Computed values

crystal & symmetry & functional & density of states within about 0.2 eV of the Fermi level [states/eV per atom] \\
\hline
tetragonal Ge2 Hf1 Si2 W1 & P4mm & HSE03+SOC & 0.233 \\